Computed values

| Compound | Space group | System | Theory | Remark | Result |
|---|---|---|---|---|---|
| C16H4I4N4 | P-1 | - | MVS | - | hole mass (harmonic mean over directions) 1.202 m_e |
| AgCu2Ga5 | Cm | - | DFT-r2SCAN | - | density of states within about 0.2 eV of the Fermi level 0.280 states/eV per atom |
| orthorhombic Al4NP2As | #25 | - | GFN1-xTB (tight binding) | without LO-TO splitting | highest zone-center phonon 461 cm⁻¹ |
| tetragonal CaGa2Sb | #123 | - | DFT-HSE06 | - | computed band gap 0.00 eV |
| tetragonal RuNi3Al4 | #123 | - | DFT-HSE06 | without LO-TO splitting | highest zone-center phonon 430 cm⁻¹ |
| hexagonal FeCo4Pd | #191 | - | mBEEF | - | magnetic moment 1.76 μB per atom |
| trigonal SnMo3SSe7 | #156 | - | GFN1-xTB (tight binding) | doubtful: it relaxed to a cell whose proportions differ from the given one's by over 8%; without LO-TO splitting | highest zone-center phonon 351 cm⁻¹ |
| tetragonal Ni13CoIr2 | #123 | - | vdW-DF2 | - | density of states within about 0.4 eV of the Fermi level 1.661 states/eV per atom; spin polarisation near the Fermi level -33.98 %; largest spin moment on one atom 1.649 μB |
| monoclinic AlVNb2O8 | #8 | antiferromagnetic order between adjacent (001) planes | DFT-r2SCAN | - | magnetic moment 0.00 μB per atom |
| tetragonal HgSnBi2 | #122 | - | DFT-r2SCAN | - | formation energy 0.12 eV per atom |
| cubic Rh7Cd | #225 | - | DFT-PBEsol | - | bulk modulus 258 GPa |
| Zr2MnIn | P4/mmm | - | PBEsol+DMFT | - | largest lasting moment of a d shell in the paramagnet 0.249 μB; largest instantaneous moment of a d shell 1.854 μB; mass enhancement of the quasiparticles 1.146 |